{"compound": "Hg2SSe", "space_group": "P3m1", "system": "(11-20) surface, 8.5 Å film", "method": "DFT-LDA", "CBM depth below vacuum [eV]": 4.99}
{"compound": "Al1 Au1 Se2", "space_group": "Pmn2_1", "system": "two-dimensional (2D) nanosheet, 4-layer", "method": "PBE+D3", "CBM depth below vacuum [eV]": 4.34}
{"compound": "ordered Sn0.5Si0.5O2", "space_group": "C222_1", "system": "(1 1 0) slab, 10.5-Å-thick slab", "method": "DFT (PBE)", "CBM depth below vacuum [eV]": 5.86}
{"compound": "Si2CGe", "space_group": "P3m1", "system": "(11-20) surface, 3.5 Å film", "method": "PBEsol+D3(BJ)", "CBM depth below vacuum [eV]": 4.50}
{"compound": "zinc-blende ZnO", "system": "(1 1 0) slab, 8.2-Å-thick slab", "experimental value": "ZnO (wurtzite, P63mc): electron affinity = 4.35 eV", "method": "DFT-LDA", "CBM depth below vacuum [eV]": 5.19}
{"compound": "In1 Na1 Se2", "space_group": "R-3m", "system": "(11-20) slab, 7.9-Å-thick slab", "method": "HSE06@PBE", "CBM depth below vacuum [eV]": 3.38}
{"compound": "Be1 S3 Se1 Zn3", "space_group": "R3m", "system": "(11-20) slab, 9.4-Å-thick slab", "method": "PBE+D3(BJ)", "CBM depth below vacuum [eV]": 3.36}
{"compound": "CdI2-type HfSe2", "system": "two-dimensional (2D) nanosheet, 3-layer", "method": "r2SCAN+rVV10", "CBM depth below vacuum [eV]": 5.10}